Simulation summary

Formula	Space group	Case	Method	Remark	Result
Si	-	Cᵢ-Al_Si	HSE06	Al_Si–C_i can rearrange into a lower defect	transition level above valence band (0/-1) 0.80 eV; transition level below conduction band (0/-1) 0.34 eV
petříčekite (CuSe₂)	-	(101) facet, outermost layer Se, subsurface Cu	r²SCAN	-	surface energy 0.2 J/m²
BaFO₅SeV(100) surface	#61	outermost layer O, subsurface V, from the bulk band edges	r²SCAN	-	ionization energy 7.2 eV
HgIn4P4S	R3m	Sn on In's site, site 3a at 0 0 0.4, in the growth that favours it most	r2SCAN+rVV10 with HSE06 band edges	-	formation energy with Fermi level in mid gap 0.13 eV
BiMgO₅V(101̄) surface	#14	outermost layer a half layer of O, subsurface a half layer of O, O, BiMg, O, V, 2 O, V, O, BiMg, O, 2 O, 2 O and O, from the bulk band edges	HSE06	-	ionization energy 7.7 eV
BaSnGeO5	C2/c	(100) surface, ending in O over O and BaSnGeO	r²SCAN	-	surface energy 0.5 J/m²
CaBr₂·6H₂O	#150	v_H, at (0.1, 0.42, 0.1), Wyckoff 6g, synthesis conditions most conducive to this defect	r2SCAN+rVV10 with HSE06 band edges	-	formation energy with Fermi level in mid gap 0.49 eV
As₄Ba₂Sr(100) surface	#43	outermost layer As, subsurface As and Ba₂Sr, from the bulk band edges	r2SCAN+rVV10	-	ionization energy 3.4 eV
P₃Tc₂(001) surface	#12	outermost layer TcP, subsurface P	r²SCAN	-	outer atoms move out from slab middle (Tc) -0.14 Å; outer atoms move out from slab middle (P) 0.04 Å
Fe₅O₈	#12	-	r2SCAN+U	-	nearest neighbours (Fe–O) 1.81 Å
GeIn₂Se₄(201) surface	#12	outermost layer Se, subsurface Se and In, from the bulk band edges	HSE06	-	ionization energy 5.1 eV
Nd₂(C₂O₄)₃·6H₂O(11̄0) surface	#2	outermost layer H, subsurface a half layer of O₂H₂, H, H, a half layer of O, H, a half layer of O, NdOH (out of NdO₂H₂), O and CO₂	r2SCAN+rVV10	4f levels left out	calculated gap at face 3.59 eV
Al₂Ca₃O₁₂Si₃	#230	Al_Si	HSE06	further charges may be stable	transition level above valence band (0/-1) 0.96 eV; transition level below conduction band (0/-1) 6.10 eV
Se₂SrTe	#6	Hᵢ, under the most favorable growth conditions for the defect	r2SCAN+rVV10 with HSE06 band edges	-	formation energy with Fermi level at valence band top (charge +1) 0.78 eV; formation energy with Fermi level at valence band top (charge 0) 1.71 eV
RbBaPS4	Pnma	(011) surface, ending in Rb over S	r2SCAN+rVV10	-	outer atoms move out from slab middle (Rb) -0.10 Å
O₇Pr₃Sb(110) surface	#63	outermost layer a half layer of O, subsurface O	r²SCAN	-	mean surface energy 1.11 J/m²; filled surface states above valence top 0.66 eV; empty surface states below conduction bottom 0.38 eV; mean tensile surface stress averaged over directions 1.6 N/m